At the CCSD(T)//ωB97X-D3(BJ) level, the gas-phase EI fragmentation PI3 + e⁻ → [PI2]⁺ + I + 2e⁻ (remark: not checked against measurements) shows a thermochemical threshold energy at 0 K of 9.85 eV. At the G₀W₀@r2SCAN + r2SCAN relaxation energies level, Cu_Zr in monoclinic zirconia (space group P2_1/c, No. 14) (remark: less sure for a partly filled d or f shell; the carriers may be the host's own; a charge may not be stable; the host's gap may be too narrow; not converged with the cell's size; not checked against measurements) shows a transition level above valence band (+3/+2) of 0.22 eV. At the r2SCAN level, V_O in a-In-Ga-Zn-O (In:Ga:Zn = 2:1:2) (S2 (161-atom structural model)) (remark: a learned potential made the glass; not checked against measurements) shows a mean energy over all O sites, relative to the most stable form found (charge +2, each only locally relaxed) of 1.69 eV and a standard deviation of the energy over all O sites (charge +2, each only locally relaxed) of 0.68 eV. According to r2SCAN+rVV10, the removal of one surface atom as SiF3(g) on F/Si(100), coverage 16.9 F nm⁻², adsorbed on the clean p(2×2) buckled-dimer reconstruction (lateral cell area of 1.18 nm²) (remark: not checked against measurements; a rebuilt layer, which a real surface needn't reach; an upper bound) has a removal energy (at the easiest site found, with any ligands taken from the surface) of 2.95 eV. At the harmonic transition-state theory on rev-vdW-DF2 level, AlH2I* dissociation to AlH2* + I* at the (110) surface of molybdenum (remark: this method missed its lab check on barriers; a bond is so stretched that an adsorbate may be little more than its pieces) shows a log10 of the forward rate constant in s⁻¹ (200 °C) of 11.8, a log10 of the forward rate constant in s⁻¹ (300 °C) of 11.9 and a log10 of the forward rate constant in s⁻¹ (400 °C) of 11.9. According to r2SCAN, an O atom (bonded to 1 In and 3 Zn; 3.33 Å from the defect) at an O vacancy (charge 0; the missing O was bonded to 4 Zn; nearest metals Zn at 1.6 Å, Zn at 1.7 Å, Zn at 1.8 Å, Zn at 1.9 Å and Zn at 2.7 Å) in amorphous In-Ga-Zn oxide (In:Ga:Zn = 1:3:6) (remark: not checked against measurements; a learned potential made the glass; with the core hole its sign may differ) has an initial-state O 1s binding-energy shift (relative to its element's mean in the defect-free film) of 0.23 eV and an initial-state O 1s binding-energy shift (relative to the same atom without the defect) of -0.01 eV. According to HSE06 on r2SCAN+rVV10 geometries, perovskite KTaO3 ((001) film at -1% biaxial strain, space group P4mm) (remark: not checked against measurements) has a theoretical band gap of 3.65 eV. According to r2SCAN, Sc-doped polar orthorhombic (Pca2_1) HfO2 with Sc on 6.25% of cation sites, compensating vacancies on 1.56% and uncompensated vacancies on 3.12% of the O sites (zero stress, single Hf30Sc2O61 SQS, homogeneous polarization switching via Pbcm, O ions crossing the cation planes) (remark: the same calculation in r2SCAN+rVV10 missed its lab check; real films switch at far lower fields) has an intrinsic coercive field from the path's steepest slope (forward) of 18.6 MV/cm and an intrinsic coercive field from the path's steepest slope (backward) of 17.9 MV/cm. At the r2SCAN level, a Si dangling bond (backed by three O) with added H near the interface of SiO2 on Si(001) (model 4) (3.8 Å into the a-SiO2 from interface 1) (remark: one site in one model; a lower structure may be missing; the same calculation in HSE06 missed its lab check) shows a passivation reaction energy (negative if exothermic) exchanging atoms with H2 molecules (Fermi level at mid-gap of Si) of -1.47 eV. According to CCSD(T)//PBE0-D3(BJ), the gas-phase reaction SiHMe(OEt)2 + HF → SiMeF(OEt)2 + H2 has a reaction enthalpy at 298 K of -153.8 kJ/mol. At the harmonic transition-state theory on r2SCAN+rVV10//rev-vdW-DF2 level, the reaction H2* → 2 H* on Al/Sc-terminated Al3Sc(111) precovered with 10.3 H per nm² (simulation cell of 1.16 nm² in the surface plane) (remark: the same calculation in rev-vdW-DF2 missed its lab check on clean surfaces' barriers) shows a log10 of the forward rate constant in s⁻¹ (200 °C) of 5.5, a log10 of the forward rate constant in s⁻¹ (300 °C) of 6.7, a log10 of the forward rate constant in s⁻¹ (400 °C) of 7.5, a log10 of the backward rate constant in s⁻¹ (300 °C, per site at unit coverages) of 6.0 and a log10 of the reaction probability per collision from the gas (300 °C, if the layer doesn't block it) of -7.2. According to PBE0-D3(BJ)//ωB97X-D3(BJ), gas-phase dissociative attachment (e + RhCl(PF3)2 → PF3 + RhCl(PF3)⁻) (remark: not checked against measurements) has a thermochemical threshold energy at 0 K of -0.93 eV. According to HSE06, vanadium substituting for boron in h-boron nitride (space group P6_3/mmc, No. 194) (remark: this method missed its lab check on levels) has an emission width at 300 K (electron capture at charge +1) of 0.59 eV. According to transition-state theory on rev-vdW-DF2//r2SCAN+rVV10, the reaction O-H* + Ru(tmm)(CO)3 → O-Ru(CO)3(tmm·H)* (Ru(tmm)(CO)3 = tricarbonyl(trimethylenemethane)ruthenium) at a full inhibitor layer of aniline (bound by aniline + OH* → C6H6N* + H2O; 4.5 per nm²) on amorphous Al2O3 surface bearing 7.2 OH groups per nm² (10 Pa gas pressure, 1.11 nm² cell) (remark: not checked against measurements; from a constrained structure, not a true saddle; one patch of a glass that a learned potential made; the slab has a lower form; with estimated vibrations) has a log10 of the rate constant of the reaction from the adsorbed state in s⁻¹ (250 °C) of -70.5. According to LAK on r2SCAN geometries, a Zn atom (bonded to 4 O at 1.88 to 2.03 Å) in amorphous In-Zn oxide (In:Zn = 2:1) (defect-free, quenched sample 1) (remark: such values missed their lab check; a learned potential made the glass) has a quadrupole coupling C_Q of ⁶⁷Zn of 31.0 MHz. According to PBEsol (partly with r2SCAN force constants) + T-matrix and Boltzmann transport, Te_Sb in zinc blende gallium antimonide (space group F-43m, No. 216) (q = +1, defect density 1×10²⁰ cm⁻³, without phonon-carrier scattering) (remark: the same calculation in r2SCAN missed its lab check on dopants that give free carriers; the host's gap nearly or wholly closes in this functional) has a mean phonon-defect scattering rate from the mass change alone (0.5 THz) of 0.00016 ns⁻¹, a mean phonon-defect scattering rate from the mass change alone (1 THz) of 0.0045 ns⁻¹, a mean phonon-defect scattering rate from the mass change alone (1.5 THz) of 0.084 ns⁻¹, a mean phonon-defect scattering rate from the mass change alone (2 THz) of 0.082 ns⁻¹ and a mean phonon-defect scattering rate from the mass change alone (3 THz) of 0.035 ns⁻¹. At the r2SCAN level, Ta in hcp Ru at the symmetric tilt grain boundary with boundary plane (10-13) and rotation axis [1-210] (replacing Ru at the most compressed boundary site, coverage of one solute atom per 0.67 nm²) (remark: this method missed its lab check) shows a segregation energy from a substitutional site in bulk Ru (negative if bound) of 0.10 eV. At the HSE06 level, Zn on Ti's site in anatase TiO2 (space group I41/amd) (remark: this charge state isn't settled) shows a distance from the Zn atom to its nearest neighbour, O (charge +4) of 1.87 Å, a displacement of the Zn atom from the lattice site (charge +4) of 0.38 Å, a distance from the Zn atom to its nearest neighbour, O (charge +3) of 1.89 Å, a displacement of the Zn atom from the lattice site (charge +3) of 0.31 Å, a distance from the Zn atom to its nearest neighbour, O (charge +1) of 1.87 Å and a displacement of the Zn atom from the lattice site (charge +1) of 0.58 Å. According to TASK, an O vacancy close to the interface of a HfO2/SiO2 gate stack on Si0.5Ge0.5(001) biaxially strained to match Si (0.1 Å into the amorphous SiO2 from interface 1, the upper (001) face of Si0.5Ge0.5 against SiO2, at a site bonded to 2 Si) (remark: one site in one model; not converged with the cell's size; the same calculation in HSE06 missed its lab check) has an effective correlation energy U (charge -1) of -2.08 eV. At the r2SCAN level, Fd-3m Ge_(1−x)As_x with x = 0.463% (2.0×10²⁰ substitutional As atoms per cm³) (neutral dopants in a periodic supercell, undoped r2SCAN lattice parameters, without SOC, CBM taken at L) (remark: the same calculation in HSE06 missed its lab check; the sampled k-points may miss some valleys) shows a rise of the absorption edge (undoped host with as many electrons in jellium) of 0.298 eV, an optical effective mass (undoped host with as many electrons in jellium) of 0.135 m_e and a unscreened plasma energy (undoped host with as many electrons in jellium) of 1.44 eV. According to transition-state theory on r2SCAN+rVV10, the reaction Si-N + H2 → Si-H + H-N of one molecule with one Si-N bond in hydrogenated amorphous silicon nitride (SiN:H) with 20% H (modelled as Si44N62H26) (at one 1.8 Å bond picked as typical, with the attacked Si bonded to 4 N, and the leaving N to 3 Si at angles of 113° and 140° to the bond) (remark: not checked against measurements; the glass is a bond-switching model; no tunnelling or back reaction) has a log10 of the prefactor in s⁻¹ (including the zero-point term, 25 °C) of 11.8, a log10 of the rate constant in s⁻¹ (once the molecule is beside the bond, 400 °C) of -6.3, a log10 of the rate per bond in s⁻¹ (in equilibrium with the gas at 1 bar, 400 °C) of -12.7, a log10 of the prefactor in s⁻¹ (including the zero-point term, 400 °C) of 11.8, a log10 of the rate constant in s⁻¹ (once the molecule is beside the bond, 900 °C) of 1.2 and a log10 of the rate per bond in s⁻¹ (in equilibrium with the gas at 1 bar, 900 °C) of -4.6. At the HSE06 level, Mn_i in α-germanium (remark: an unsure finite-size correction; a lower state may be missing; this method missed its lab check on levels) shows a zero phonon line (hole capture at charge +1) of 0.47 eV, a relaxation energy (hole capture at charge +1) of 0.16 eV, a mean phonon energy (hole capture at charge +1) of 24 meV, a lower bound on the Huang Rhys factor (hole capture at charge +1) of 6.6, a classical barrier to nonradiative capture (hole capture at charge +1) of 0.15 eV and an emission peak if radiative (hole capture at charge +1) of 0.31 eV. According to PBEsol ΔSCF on r2SCAN+rVV10 geometries, a surface O atom (bonded to 2 H and Hf; donating an H bond to Cl, donating an H bond to O; 0.1 Å below the adsorbate-free surface's top heavy atom) beside reacted Si2Cl6 (split into Cl5Si2 (on O) and Cl (with no bond to the surface)) on amorphous HfO2 bearing 6.7 OH groups per square nanometer (at a coverage of 0.84/nm²) (remark: its lab check passed, but had no case like this; one small patch, and a learned potential made the glass; other products may be lower) has a core-level O 1s binding energy (from the vacuum level of the adsorbate-free surface, calibrated to one measured line) of 537.66 eV and a core-level O 1s binding-energy shift (relative to the substrate's own line) of 3.15 eV. At the HSE06 level, an O vacancy holding one H in amorphous InGaZnO4 (mean over 7 sites with 1 In + 1 Ga + 1 Zn around the site) (remark: a learned potential made the glass; not checked against measurements) shows a reaction energy per H of filling the vacancy from H2 gas (negative if favourable) (charge 0 when empty and +1 when filled, Fermi level at the conduction band minimum) of -0.53 eV and a reaction energy per H of filling the vacancy from H2 gas (negative if favourable) (charge +2 when empty and +1 when filled, Fermi level at the conduction band minimum) of -0.50 eV.